DFT results

When orthorhombic Ag₅Mg₅Ca₂ [Pmmm] is calculated with r²SCAN, the unscreened plasma energy of free electrons is 5.96 eV, the least unscreened plasma energy over polarisations is 5.25 eV, the lowest plasmon is 8.82 eV, the plasmonic quality −ε1/ε2 at 633 nm is 2.3, the sunlight absorbed by an opaque piece is 18 % and the daylight through a 10 nm film is 45 %. We ran r²SCAN on tetragonal ZnPt₃Co₂ [P4/mmm] and found that its unscreened plasma energy of free electrons is 6.35 eV, its least unscreened plasma energy over polarisations is 6.01 eV, its plasmonic quality −ε1/ε2 at 633 nm is 0.15, its sunlight absorbed by an opaque piece is 34 %, its daylight through a 10 nm film is 19 % and its width of hyperbolic range is 0.00 eV.